Computed values

Crystal & Case & Theory & Remark & Reactant adsorption energy (negative if bound) [eV] & net energy change from isolated reactants to isolated products [eV] & Reaction energy from isolated reactants to adsorbed products (before desorption) [eV] & Desorption energy of the gaseous byproduct [eV] \\
\hline
Si(100)-(2×1):H (one H per dimer atom) & reaction Si-H* + SiH3(NSi2H6) → Si-SiH3* + disilazane (ligand exchange on a hydrogen-ended surface), 1.18 nm² supercell & HSE06-D3(BJ)//r²SCAN+rVV10 & not checked against measurements & -0.64 & 0.06 & -0.34 & 0.40 \\